Calculated properties

At the DFT (LDA) level, NiVO4 (space group C2/m) shows a magnetic moment per atom of 0.1 μB/atom.

At the DD-RSH-CAM level, K$_2$PbMnV$_2$O$_8$ (space group P$\bar{3}$m1, trigonal) shows a magnetic moment per atom of 0.4 μB/atom.

At the DFT-PBEsol level, the cobalt niobium oxide CoNb$_2$O$_6$ (space group P4$_2$/mnm, tetragonal) shows a magnetic moment per atom of 0.3 μB/atom.

At the DFT (LDA) level, AlB2-type PuB$_2$ (uniaxially strained by +3% along [0001]) (remark: not the ground state) shows a magnetic moment per atom of 1.2 μB/atom.

According to DFT-r2SCAN, Fe2Pt3Pd2 (space group C2/m) has a magnetic moment per atom of 1.2 μB/atom.

At the mBEEF level, Fe$_4$P$_5$O$_{13}$ (space group P$\bar{1}$, triclinic) (remark: not the ground state) shows a magnetic moment per atom of 0.9 μB/atom.

According to HSE12, Y$_6$FeBi$_2$ intermetallic (space group P$\bar{6}$2m, hexagonal) (keeping the Y$_6$FeSb$_2$ lattice) has a magnetic moment per atom of 0.1 μB/atom.

At the TM level, Co$_5$NiCu intermetallic (space group I4mm, tetragonal) shows a magnetic moment per atom of 1.3 μB/atom.

According to DFT-HSE06, the lanthanum manganese germanide LaMnGe (space group Pmmn, orthorhombic) (↑↓↑↓ spin order) has a magnetic moment per atom of 0.0 μB/atom.

According to TM, Ni$_7$Mg intermetallic (space group Fm$\bar{3}$m, cubic) has a magnetic moment per atom of 0.4 μB/atom.

According to DFT-PBEsol, TiPtCo$_2$ intermetallic (space group P2$_1$/m, monoclinic) has a magnetic moment per atom of 0.5 μB/atom.

According to DFT-r2SCAN, TaRhCoPt intermetallic (space group Pmmm, orthorhombic) has a magnetic moment per atom of 0.2 μB/atom.

According to rVV10, V$_3$Hf$_4$Ga intermetallic (space group Pmmm, orthorhombic) (remark: doubtful) has a magnetic moment per atom of 0.2 μB/atom.

According to HSE06+D3, C$_4$H$_{12}$Br$_4$FeP (space group F$\bar{4}$3m, cubic) (biaxially strained by +2% in the (001) plane, cell otherwise fixed) has a magnetic moment per atom of 0.2 μB/atom.

According to MS1, the chromium aluminum nitride Cr$_4$AlN$_3$ (space group P6$_3$/mmc, hexagonal) has a magnetic moment per atom of 1.3 μB/atom.

At the DFT-PBEsol level, ScVTa2O8 (space group P2) (+1.5% biaxial strain in the (001) plane) shows a magnetic moment per atom of 0.2 μB/atom.

At the revTPSS level, the rubidium copper nickel chloride Rb$_2$CuNiCl$_6$ (space group P$\bar{3}$m1, trigonal) shows a magnetic moment per atom of 0.3 μB/atom.

At the WC level, VReFe$_4$ intermetallic (space group F$\bar{4}$3m, cubic) shows a magnetic moment per atom of 0.9 μB/atom.

According to r2SCAN+rVV10, the sodium lithium manganese hydride Na$_2$LiMnH$_6$ (space group P$\bar{3}$m1, trigonal) has a magnetic moment per atom of 0.2 μB/atom.

According to DFT-HSE06, the magnesium chromium fluoride MgCrF$_5$ (space group C2/c, monoclinic) (parallel (FM) spin order) has a magnetic moment per atom of 0.4 μB/atom.

According to DFT-r2SCAN, MnFe$_2$Co$_4$Ni$_2$ intermetallic (space group P3m1, trigonal) has a magnetic moment per atom of 1.8 μB/atom.

According to DFT-r2SCAN, Eu$_2$Rh$_2$Al$_8$SiGe$_3$ (space group I4mm, tetragonal) (at p = 4 GPa) has a magnetic moment per atom of 0.9 μB/atom.

According to LMBJ, RbIrF6 (space group R-3m) has a magnetic moment per atom of 0.2 μB/atom.

At the DFT-PBEsol level, Zr$_6$FeCu$_5$ intermetallic (space group Immm, orthorhombic) (keeping the Zr$_6$FeCd$_5$ lattice) shows a magnetic moment per atom of 0.1 μB/atom.